[HSE06] HfSiO₄ in No. 141, F-for-O substitution next to a N-for-O substitution, charge +1, spin 1/2, about Cs symmetry, nucleus: Hf with 6 O at 2.03 to 2.23 Å, 1 N at 2.28 Å and 1 F at 2.31 Å, 2.28 Å from the atom with the most spin (remark: the isotropic part lacks core polarization): Hf-177 isotropic HFCC = -16.5 MHz, ¹⁷⁷Hf anisotropic hyperfine parameter b (A∥ = a + 2b) = -0.72 MHz
[r2SCAN on HSE06 geometries] monoclinic HfO2 in P21/c, Nb on Hf's site next to Y on Hf's site, charge +1, spin 1/2, about C1 symmetry, nucleus: Hf with 7 O at 2.06 to 2.18 Å, 2.16 Å from the atom with the most spin (remark: the isotropic part lacks core polarization): Hf-177 isotropic HFCC = -16.4 MHz, ¹⁷⁷Hf anisotropic hyperfine parameter b (A∥ = a + 2b) = -0.53 MHz
[HSE06] ordered Hf₀.₅Zr₀.₅O₂ in No. 7, Au-for-Hf substitution, polar orthorhombic phase, Hf and Zr in alternate (001) planes, charge 0, spin 1/2, about C1 symmetry, nucleus: Hf with 7 O at 2.05 to 2.25 Å, 4.56 Å from the atom with the most spin (remark: hardly checked against measurements for such a metal; the isotropic part lacks core polarization): Hf-177 isotropic HFCC = -2.15 MHz, ¹⁷⁷Hf anisotropic hyperfine parameter b (A∥ = a + 2b) = 0.40 MHz
[r2SCAN on HSE06 geometries] hexagonal La₂O₃, Hf-for-La substitution next to a Hf-for-La substitution, charge +1, spin 1/2, about C1 symmetry, nucleus: Hf with 5 O at 2.02 to 2.12 Å, part of the defect and with the most spin (remark: this charge is never the stable one; the isotropic part lacks core polarization): Hf-177 isotropic HFCC = 8.51 MHz, ¹⁷⁷Hf anisotropic hyperfine parameter b (A∥ = a + 2b) = 4.92 MHz
[r2SCAN on HSE06 geometries] wurtzite AlN in No. 186, Hf-for-Al substitution next to a Li-for-Al substitution, charge +1, spin 1, about Cs symmetry, nucleus: Hf with 5 N at 1.99 to 2.82 Å, part of the defect, 4.43 Å from the atom with the most spin (remark: the isotropic part lacks core polarization): Hf-177 isotropic HFCC = -0.02 MHz, ¹⁷⁷Hf anisotropic hyperfine parameter b (A∥ = a + 2b) = 0.75 MHz
[PBEsol on HSE06 geometries] C in Fd-3m, Hf on C's site, charge +1, spin 1/2, about Cs symmetry, nucleus: Hf with 12 C at 1.89 to 2.66 Å, part of the defect, 1.89 Å from the atom with the most spin (remark: hardly checked against measurements for such a metal; the orbital term is left out, and may be large; the isotropic part lacks core polarization): Hf-177 isotropic HFCC = -24.9 MHz, ¹⁷⁷Hf anisotropic hyperfine parameter b (A∥ = a + 2b) = 22.1 MHz
[r2SCAN on HSE06 geometries] alpha-Al₂O₃, Hf-for-Al substitution next to a missing O atom, charge -1, spin 1, about C1 symmetry, nucleus: Hf with 5 O at 2.09 to 2.40 Å, part of the defect and with the most spin (remark: hardly checked against measurements for such a metal; the ground state is unsure; the orbital term is left out, and may be large; the isotropic part lacks core polarization): Hf-177 isotropic HFCC = 39.2 MHz, ¹⁷⁷Hf anisotropic hyperfine parameter b (A∥ = a + 2b) = 1.40 MHz
[r2SCAN on HSE06 geometries] beta-Si3N4 in P63/m, Hf on Si's site next to P on Si's site, charge 0, spin 1/2, about C1 symmetry, nucleus: Hf with 5 N at 1.99 to 2.71 Å, part of the defect and with the most spin (remark: hardly checked against measurements for such a metal; this charge is never the stable one; the orbital term is left out, and may be large; the isotropic part lacks core polarization): Hf-177 isotropic HFCC = 54.9 MHz, ¹⁷⁷Hf anisotropic hyperfine parameter b (A∥ = a + 2b) = 14.7 MHz